the Tl recoil in GaAs under −1.7% strain was studied in VASP (LDA), where its threshold electron energy Eth for atomic displacement equals 712 keV, its Frenkel pair energy equals 5.03 eV, its energy barrier for return equals 0.364 eV and its ΔV_rel of the defect pair equals -6.14 Å³.